DFT results

formula	symmetry	system	theory	remark	result
Nb5Sb4	I4/m	(110) surface	RPBE	-	E_ad of O using RPBE -0.528 eV
MoSi2-type Zr2Pd (001)	-	-	RPBE	-	E_ad of O using RPBE -2.26 eV; CO adsorption energy using the revised PBE functional of Hammer, Hansen and Nørskov -1.67 eV; RPBE adsorption energy of O relative to that of CO -0.598 eV
KCuSn3 (103)	I4mm	-	RPBE	relaxed again to a volume 8% larger than its try's	E_ad of O using RPBE 0.25 eV; OH adsorption energy using the revised PBE functional of Hammer, Hansen and Nørskov -0.53 eV; RPBE adsorption energy of O relative to that of OH 0.78 eV
BeSnP2 (110)	I-42d	-	RPBE	-	E_ad of O using RPBE 0.06 eV; E_ad of S using RPBE -0.33 eV; RPBE adsorption energy difference E_ads(O) − E_ads(S) 0.388 eV